At the LDA level, Ge substituting for N (next to 1 Al) in InAl2N2P (P3m1) (1 in 8) shows a density of states N(E) averaged over approximately EF ± 0.4 eV of 0.162 states/eV per atom.
At the LDA level, Zn substituting for Si (next to 2 Si, 4 Ti and 3 Zr) in ZrTiSi2 (P21/m) (under +1% of biaxial strain in the (100) plane (on the ordered crystal's own axes), 6.25% Zn) shows a density of states N(E) averaged over approximately EF ± 0.4 eV of 0.434 states/eV per atom.
At the WC level, Co2C (Pnnm) shows a density of states N(E) averaged over approximately EF ± 0.4 eV of 0.858 states/eV per atom.
At the r2SCAN+SOC level, the neutral V_Pt defect in Ti2PtNiSi2 (Pmn2_1) (24 atoms per supercell) shows a density of states N(E) averaged over approximately EF ± 0.4 eV of 0.533 states/eV per atom.
According to PBE, Ta2Hf2CN3 (P-6m2) has a density of states N(E) averaged over approximately EF ± 0.4 eV of 0.310 states/eV per atom.
At the LAK level, the Pb_In defect in half-Heusler LiInSn (1 of 8 replaced) shows a density of states N(E) averaged over approximately EF ± 0.4 eV of 0.151 states/eV per atom.
At the PBE level, the neutral Ti_Hf defect in HfZrTiN3 (Imm2) (30 atoms per supercell) shows a density of states N(E) averaged over approximately EF ± 0.4 eV of 0.409 states/eV per atom.
At the r2SCAN level, V3Sb2 (R-3m) shows a density of states N(E) averaged over approximately EF ± 0.4 eV of 0.708 states/eV per atom.
According to WC, the Mn_W defect in WRe (Cmmm) (with 25% manganese) has a density of states N(E) averaged over approximately EF ± 0.4 eV of 0.848 states/eV per atom, a spin polarization near the Fermi level of 8.96 %, a net μ_spin per cell of 2.505 Bohr magnetons and a highest spin magnetic moment among all atomic sites of 2.386 Bohr magnetons.
At the LDA level, Zr2InC MAX phase shows a density of states N(E) averaged over approximately EF ± 0.4 eV of 0.344 states/eV per atom.
At the PBEsol level, FeCoPt2 (P4mm) shows a density of states N(E) averaged over approximately EF ± 0.4 eV of 1.111 states/eV per atom, a spin polarization near the Fermi level of -39.08 % and a highest spin magnetic moment among all atomic sites of 2.767 Bohr magnetons.
According to r2SCAN+rVV10, the B_C defect (site 2 of 2) in Pb3C2Ge (P3m1) (with 12.5% boron) has a density of states N(E) averaged over approximately EF ± 0.4 eV of 0.177 states/eV per atom.
According to r2SCAN, NaPb3 (Pm-3m) has a density of states N(E) averaged over approximately EF ± 0.4 eV of 0.404 states/eV per atom.
According to r2SCAN+rVV10, S substituting for P (next to 6 Nb) in TaNb3As2P2 (Pmm2) (25% S) has a density of states N(E) averaged over approximately EF ± 0.4 eV of 0.296 states/eV per atom.
At the PBE level, the neutral V_Si defect (next to 5 Si, 1 Ta and 4 W) in TaW3Si8 (Pmmm) (24 atoms per supercell) shows a density of states N(E) averaged over approximately EF ± 0.4 eV of 0.323 states/eV per atom.
According to r2SCAN, NaSn3 (Pm-3m) has a density of states N(E) averaged over approximately EF ± 0.4 eV of 0.449 states/eV per atom.